compound  system  method  Wiberg bond index between Bi and the ligand O atom  lowest Bi–OH2 Wiberg bond index  greatest Bi–O_w Wiberg index among the water ligands
[Bi(H3SiO4)(H2O)7]2+ (solvent: water)  dodecahedral, singlet, ligand bound by 1 O, protonated at O ×3; ligand, in any protonation state: silicate  ωB97M-V/SMD//B3LYP-D4 with no outer waters  0.52  0.14  0.23